Simulation summary

Within DD-r2SCANH with spin-orbit coupling, Cl4HgLi2 (space group Cmmm, No. 65) is found to have an offset of the lowest direct gap above the band gap computed with DD-r²SCANH of 0.08 eV.